DFT results

Crystal; Symmetry; Case; Method; Remark; Result
alpha-quartz SiO2; -; sodium in an interstitial position paired with a tin substitutional on silicon (Na_i–Sn_Si), charge 0, spin 1/2, about C1 symmetry, nucleus: Na with 6 O at 2.19 to 2.42 Å, part of the defect, 2.89 Å from the atom with the most spin; HSE; the isotropic part lacks core polarization; "principal component of the sodium-23 hyperfine interaction closest to zero 0.90 MHz; ²³Na HFC principal value Ai (middle in magnitude) 1.06 MHz; ²³Na A-tensor eigenvalue with the largest absolute value 2.08 MHz"
single Mo adatom on Al(111) with In in a quarter of its top layer; -; -; transition-state theory on r²SCAN+rVV10; "not checked against measurements; the adatom is metastable, as it's lower once it enters or rearranges the surface; functionals disagree on its spin; the added element's arrangement is assumed; the prefactor is assumed, and may be tenfold off"; "adatom-surface atom exchange rate per path at 25 °C 2.6 s⁻¹; adatom-surface atom exchange rate per path at 100 °C 1000 s⁻¹; adatom-surface atom exchange rate per path at 250 °C 970000 s⁻¹; adatom-surface atom exchange rate per path at 400 °C 4.6e+07 s⁻¹"
fluorinated (110) surface of rutile SnO2 bearing 9.3 F atoms per nm²; -; reaction Sn* + 4 F* + 3 CH3OH(g) → Sn vacancy + SnF(OCH3)3(g) + 3 HF(g) at a top Sn atom (originally bonded to 5 O and 1 F), 1.29 nm² cell; HSE06-D3(BJ)//r²SCAN+rVV10; "r2SCAN+rVV10 missed its lab check on which materials etch; sensitive to the slab's thickness; the last uptake includes an O atom's return to its site"; energy of the overall reaction per atom removed 6.49 eV
undercoordinated O with one Hf neighbor near the interface of amorphous HfO2 on monolayer WS2; -; 1.4 Å into the amorphous HfO2 from interface 1, total charge 0, reaction: O-H → bare O + H on a nearby anion; HSE06+D3(BJ); "one path at one site in one model; the atom ends bonded to another, not bare; the end is hardly a minimum; not checked against measurements"; "energy of the transition state relative to the final state 0.01 eV; reaction energy ΔEr (EFS − EIS) 0.76 eV"
zinc-blende GeSi; F-43m; cobalt substitutional on silicon (Co_Si); r²SCAN with HSE06 band edges; "unreliable, as a larger cell changes the relaxation energy greatly; this method missed its lab check on levels"; lattice relaxation energy for electron capture by the 0 charge state 0.15 eV
N_O with added H near the a-Al2O3/a-InGaZnO4 interface; -; 6.6 Å into the amorphous InGaZnO4 from interface 2; HSE; "one site in one model; the passivant doesn't stay bonded at the defect"; "spin-only total magnetic moment of the supercell, charge state +4 2 Bohr magnetons; Hirshfeld spin moment of the N atom carrying the most spin, charge state +4 1.05 Bohr magnetons"
monoclinic ZrO2; P21/c; Mg on Zr's site, net spin 1 μB at charge -1 and 0 μB at charge -2; HISS; "one charge is never the lowest (negative U); such barriers missed their lab check, and real ones can be far lower"; "height of the crossing point above the initial-state minimum in the configuration coordinate diagram, electron capture at q = -1 1.64 eV; Marcus barrier for conduction-band electron capture by the -1 charge state 1.42 eV"
O-substituted BP (F-43m, P-site dopant fraction 3.12%, dopant concentration 1.3×10²¹ cm⁻³); -; periodic array of neutral dopants, at the undoped r2SCAN lattice, site symmetry 3m, no spin-orbit coupling; LAK on r²SCAN geometries; not checked against measurements; "magnetic moment per dopant atom 1 Bohr magnetons; site-projected magnetic moment of O 0.04 Bohr magnetons; moment carried by the atoms neighbouring oxygen 0.34 Bohr magnetons"
HfSiO4; I41/amd; lanthanum substitutional on hafnium (La_Hf), charge +1, spin 1, about C1 symmetry, nucleus: La with 8 O at 2.31 to 2.46 Å, part of the defect, 4.84 Å from the atom with the most spin; HSE; "the defect's images may have set the spin's place; the isotropic part lacks core polarization"; "A_iso(¹³⁹La) 11.8 MHz; anisotropic ¹³⁹La hyperfine coupling constant b (A∥ = a + 2b) -4.05 MHz"
Ge (Fd-3m) with Mg on 3.12% of the Ge sites (1.4×10²¹ cm⁻³); -; periodic array of neutral dopants, at the undoped r2SCAN lattice, conduction band edge taken at L; r²SCAN; not checked against measurements; SOC correction to EV − EF in a rigid-band model of the pristine host at equal hole density 0.094 eV
fully OH-passivated Si(111) (one group on each first-layer atom); -; "band of the bend of OH bonded to Si (mixed with the motion of the slab's own bonds; Si-O stretch of OH bonded to Si; 9 modes per cell), 1.2 nm² cell"; r²SCAN+rVV10; "not checked against measurements; an idealized termination"; IR intensity per cell with the field normal to the surface 320 km/mol
non-crystalline In-Zn oxide of metal composition In:Zn = 1:5; -; "O atom (neighbours Zn at 1.99 Å (which has 4 O), Zn at 2.02 Å (4 O), Zn at 2.02 Å (4 O), In at 2.21 Å (5 O); 2.44 Å from the defect) at an O vacancy (charge +2; the missing O was bonded to 2 In and 2 Zn; nearest metals Zn at 2.0 Å, In at 2.4 Å, Zn at 2.6 Å, In at 2.9 Å and Zn at 3.3 Å)"; r²SCAN; "not checked against measurements; a learned potential made the glass; without the cell's charged background, about 0.2 eV higher per unit of positive charge; with the core hole its sign may differ"; "initial-state O 1s binding energy relative to the average for oxygen in the defect-free film 0.36 eV; defect-induced initial-state shift in the O 1s binding energy of the same atom 0.78 eV"